According to r²SCAN+rVV10, MoO2Cl2 adsorbed on a full inhibitor layer of (dimethylamino)trimethylsilane (bound by SiMe3(NMe2) → SiC3H9* + C2H6N*; 1.1 per nm²), less one molecule per cell, on (2×2) oxygen-covered Ru(0001) surface (¼ ML in threefold hcp sites) (slab cell with a surface area of 1.76 nm²) (remark: not checked against measurements) has a molecular adsorption energy (negative if bound) of -2.56 eV.
At the optB88-vdW//r²SCAN+rVV10 level, bis(ethylcyclopentadienyl)ruthenium adsorbed on a full inhibitor layer of (dimethylamino)dimethyl(octyl)silane (bound by SiMe2(nOct)(NMe2) + H* → SiC10H23* + C2H7N; 2.8 per nm²), less one molecule per cell, on a-SiO<sub>2</sub> (4.1 OH/nm²) (slab cell with a surface area of 1.45 nm²) (remark: not checked against measurements; a better pose may have been missed; one patch of a glass that a learned potential made; the reference layer relaxed to a lower form; the slab has a lower form) shows a molecular adsorption energy (negative if bound) of -1.20 eV.
At the rev-vdW-DF2//r²SCAN+rVV10 level, H2 adsorbed on β-Si3N4(0001) with 6.0 OH and 6.0 NH per nm², carrying the product of O-H* + Ru(cymene)(chd) → O-Ru(cymene)(chd·H)* (1.50 nm² cell) (remark: not checked against measurements; the slab has a lower form) shows a molecular adsorption energy (negative if bound) of -0.09 eV.
According to ωB97M-V//r²SCAN+rVV10, H2 adsorbed on a full inhibitor layer of 1-octanethiol (bound by OctSH + OH* → C8H17S* + H2O; 4.5 per nm²) on a-Al<sub>2</sub>O<sub>3</sub> (7.2 OH/nm²) (slab cell with a surface area of 1.11 nm²) (remark: r2SCAN+rVV10 missed its lab check on layers' densities and losses; one patch of a glass that a learned potential made; the slab has a lower form) has a molecular adsorption energy (negative if bound) of -0.10 eV.
At the optB88-vdW//r²SCAN+rVV10 level, tricarbonyl(trimethylenemethane)ruthenium adsorbed on a full inhibitor layer of butylsilane (bound by SiH3(nBu) → SiC4H11* + ½ H2; 5.6 per nm²), less one molecule per cell, on bare TiN(100) (1.78 nm² cell) (remark: not checked against measurements) shows a molecular adsorption energy (negative if bound) of -0.72 eV.
According to rev-vdW-DF2//r²SCAN+rVV10, tricarbonyl(trimethylenemethane)ruthenium adsorbed on a full inhibitor layer of imidazole (bound by imidazole → C3H3N2* + ½ H2; 6.1 per nm²), less one molecule per cell, on clean Cu(111) surface (slab cell with a surface area of 1.48 nm²) (remark: not checked against measurements) has a molecular adsorption energy (negative if bound) of -0.47 eV.
At the r²SCAN+rVV10 level, bis(ethylcyclopentadienyl)ruthenium adsorbed on a full inhibitor layer of aniline (bound by aniline → C6H6N* + ½ H2; 3.9 per nm²) on Mo(110), with half a layer of O in threefold hollows (2×1) (1.82 nm² cell) (remark: not checked against measurements) shows a molecular adsorption energy (negative if bound) of -0.71 eV.
According to rev-vdW-DF2//r²SCAN+rVV10, H2 adsorbed on amorphous MoO3 with 4.1 OH per nm² (a model of molybdenum's native oxide), carrying the product of MoOCl4 → MoOCl3* + Cl* (slab cell with a surface area of 1.46 nm²) (remark: not checked against measurements; one patch of a glass that a learned potential made; the precursor's own reaction is doubtful) has a molecular adsorption energy (negative if bound) of -0.03 eV.
According to r²SCAN+rVV10, H2 adsorbed on Cu2O(100) with 5.6 bridging OH per nm² (a model of copper's native oxide), carrying the product of O-H* + Ru(dmpd)2 → O-Ru(dmpd)* + Hdmpd (slab cell with a surface area of 1.43 nm²) (remark: not checked against measurements; a bond of the adsorbed molecule is much longer than in the gas; the precursor's own reaction is doubtful; the reference surface relaxed to a lower form) has a molecular adsorption energy (negative if bound) of -0.22 eV.
According to rev-vdW-DF2//r²SCAN+rVV10, (cyclopentadienyl)tris(dimethylamido)zirconium adsorbed on a full inhibitor layer of (dimethylamino)trimethylsilane (bound by SiMe3(NMe2) → SiC5H14N* + ½ H2; 2.0 per nm²) on clean W(110) surface (slab cell with a surface area of 1.48 nm²) (remark: not checked against measurements) has a molecular adsorption energy (negative if bound) of -0.67 eV.
According to r²SCAN+rVV10, MoCl5 adsorbed on a full inhibitor layer of (dimethylamino)trimethylsilane (bound by SiMe3(NMe2) → SiC5H14N* + ½ H2; 1.9 per nm²) on clean distorted cubic-phase TaN(100) (slab cell with a surface area of 1.54 nm²) (remark: not checked against measurements; its electronic state is in doubt; the ideal slab's distortion is peculiar to this cell) has a molecular adsorption energy (negative if bound) of -6.67 eV.
According to HSE06-D3(BJ)//r²SCAN+rVV10, MoO2Cl2 adsorbed on a full inhibitor layer of ethanol (bound by EtOH + OH* → C2H5O* + H2O; 5.9 per nm²), less one molecule per cell, on a-HfO<sub>2</sub> (6.7 OH/nm²) (slab cell with a surface area of 1.19 nm²) (remark: not checked against measurements; one patch of a glass that a learned potential made) has a molecular adsorption energy (negative if bound) of -1.34 eV.
At the rev-vdW-DF2//r²SCAN+rVV10 level, H2 adsorbed on hydroxylated monoclinic ZrO2(-111), with 4.5 bridging OH per nm², carrying the product of O-H* + Mo(NMe2)4 → O-Mo(NMe2)3* + HNMe2 (slab cell with a surface area of 1.33 nm²) (remark: not checked against measurements; a bond of the adsorbed molecule is much longer than in the gas; includes a rearrangement of the surface; the precursor's own reaction is doubtful) shows a molecular adsorption energy (negative if bound) of -0.17 eV.
According to rev-vdW-DF2//r²SCAN+rVV10, H2O adsorbed on a full inhibitor layer of 3-hexyne (bound by hexyne → C6H9* + ½ H2; 3.4 per nm²) on bare Co(0001) (1.47 nm² cell) (remark: r2SCAN+rVV10 missed its lab check on layers' densities and losses) has a molecular adsorption energy (negative if bound) of -0.19 eV.
According to rev-vdW-DF2//r²SCAN+rVV10, tricarbonyl(trimethylenemethane)ruthenium adsorbed on clean Ta(110) surface (slab cell with a surface area of 1.23 nm²) (remark: this method missed its lab check on desorption; the adsorbed molecule has a nearly broken bond) has a molecular adsorption energy (negative if bound) of -7.00 eV.
According to optB88-vdW//r²SCAN+rVV10, HfCl4 adsorbed on a full inhibitor layer of aniline (bound by aniline + OH* → C6H6N* + H2O; 4.9 per nm²) on hydroxyl-covered wurtzite ZnO(0001) (bridging OH coverage 5.6 nm⁻²) (slab cell with a surface area of 1.44 nm²) (remark: not checked against measurements; the polar slab has an unscreened field) has a molecular adsorption energy (negative if bound) of -0.55 eV.